{"compound": "Au4Cu2Ga", "space_group": "I4/mmm, no. 139", "method": "PBEsol", "remark": "without LO-TO splitting", "highest-frequency Γ mode without LO–TO splitting [1/cm]": 213}
{"compound": "SnTi3S8", "space_group": "C2/m, no. 12", "method": "rVV10", "softest optical mode frequency at q = 0 (negative if unstable) [1/cm]": -121.5}
{"compound": "HfTi4Mn", "space_group": "P-1, no. 2", "method": "SCAN+rVV10", "DOS near E_F (about ±0.4 eV) [states/eV per atom]": 0.859}
{"compound": "Ge2Si", "space_group": "P-3m1, no. 164", "system": "-1.5% biaxial strain in the (0001) plane", "method": "HSE06", "calculated direct gap E_g,dir [eV]": 1.363}
{"compound": "Hg3SSeTe", "space_group": "Imm2", "method": "LDA", "Hill-averaged shear modulus G_H [GPa]": 13.84, "VRH-averaged elastic modulus E [GPa]": 38.31, "ν (Hill average)": 0.385, "longitudinal sound velocity v_l (polycrystalline) [km/s]": 3.021, "v_t (polycrystal) [km/s]": 1.309, "Debye temperature Θ_D from the average sound velocity [K]": 143.6}
{"compound": "MgHfN2", "space_group": "I41/amd", "method": "HSE06", "cell volume per atom [Å³/atom]": 11.2}
{"compound": "Ge2W", "space_group": "I4/mmm", "method": "LDA", "cell volume per atom [Å³/atom]": 14.6}
{"compound": "RbTlI2O6", "space_group": "Pm", "method": "PBEsol", "cell volume per atom [Å³/atom]": 17.8}
{"compound": "Mg2Rh", "space_group": "I4/mcm, no. 140", "method": "LDA", "remark": "doubtful: it includes the strain energy of another functional's geometry", "enthalpy of formation [eV atom⁻¹]": -0.36}
{"compound": "ZrVW2", "space_group": "P4/mmm, no. 123", "system": "on the lattice of NbVW2", "method": "r2SCAN", "mean NN distance [Å]": 2.689, "mean Zr-site bond distance (CN = 8) [Å]": 2.814}
{"compound": "Hf3NbN4", "space_group": "Pmmm, no. 47", "method": "HSE06", "DOS near E_F (about ±0.2 eV) [states/eV per atom]": 0.281}
{"compound": "Sc9Hf2Zr", "space_group": "Immm, no. 71", "method": "HSE06", "DOS near E_F (about ±0.4 eV) [states/eV per atom]": 1.246}
{"compound": "Ge3Te", "space_group": "P4/mmm, no. 123", "method": "r2SCAN+rVV10", "cell volume per atom [Å³/atom]": 22.5}
{"compound": "sodium hexafluorostannate", "space_group": "P-31m, no. 162", "method": "SG4", "electron effective mass [m_e]": 0.69}
{"compound": "KNaLiVTe4", "space_group": "I-4, no. 82", "method": "LDA", "enthalpy of formation [eV atom⁻¹]": -0.56}
{"compound": "AuGaSe2", "space_group": "P42/m", "system": "+2% biaxial strain in the (110) plane", "method": "r2SCAN", "calculated direct gap E_g,dir [eV]": 2.987}
{"compound": "MgZr2", "space_group": "C2/m", "method": "mBEEF", "DOS near E_F (about ±0.4 eV) [states/eV per atom]": 0.768}
{"compound": "A15 V3Si", "space_group": "Pm-3n", "system": "-3% uniaxial strain along [110], other dimensions held", "method": "PBEsol", "softest optical mode frequency at q = 0 (negative if unstable) [1/cm]": 138.6}
{"compound": "Ge2BiSbTe5", "space_group": "Cm, no. 8", "method": "r2SCAN", "mean first-shell distance at the Te site [Å]": 3.094}
{"compound": "TaGe", "space_group": "I4_1md, no. 109", "method": "SCAN", "enthalpy of formation [eV atom⁻¹]": -0.03}
{"compound": "Cd3HgS4", "space_group": "P3m1", "method": "r2SCAN", "softest optical mode frequency at q = 0 (negative if unstable) [1/cm]": 24.88, "direction-averaged lattice contribution to the thermal conductivity at room temperature [W m⁻¹ K⁻¹]": 3.001, "κ_lat ⊥ c at room temperature [W m⁻¹ K⁻¹]": 3.596, "c-axis κ_lat at room temperature [W m⁻¹ K⁻¹]": 1.813, "κ_l,avg (300 K, no isotope scattering) [W m⁻¹ K⁻¹]": 3.077}
{"compound": "AgAlSiS4", "space_group": "I-4, no. 82", "system": "+1% biaxial strain in the (001) plane", "method": "HSE06", "calculated bandgap energy [eV]": 3.99}
{"compound": "TiSi3C4", "space_group": "Amm2", "system": "-2% biaxial strain in the (001) plane", "method": "PBEsol", "cell volume per atom [Å³/atom]": 10.7}
{"compound": "Al6SbAsTe4", "space_group": "C2/m", "method": "HISS", "DOS near E_F (about ±0.4 eV) [states/eV per atom]": 0.234, "mixing enthalpy with respect to Immm Al3SbTe2 and Immm Al3AsTe2 [meV per atom]": 2.252}